DFT results

We ran HSE06 on Si_Al point defect close to the interface of amorphous Al2O3 on amorphous SiO2 (within a-Al2O3, 1.0 Å beyond interface 2, first shell of 4 O) (remark: one site in one model; one charge is only metastable; the glass itself may hold the carrier; this method missed its lab check) and found that its thermodynamic charge-state transition energy (+1/0) measured from the valence band top of amorphous Al2O3 is 5.83 eV, its E_CBM(a-Al2O3) − ε(+1/0) is -0.40 eV, its thermodynamic charge-state transition energy (+1/0) measured from the valence band top of amorphous SiO2 is 6.32 eV, its E_CBM(a-SiO2) − ε(+1/0) is 1.16 eV, its thermodynamic charge-state transition energy (+1/-1) measured from the valence band top of amorphous Al2O3 is 5.47 eV and its E_CBM(a-Al2O3) − ε(+1/-1) is -0.04 eV.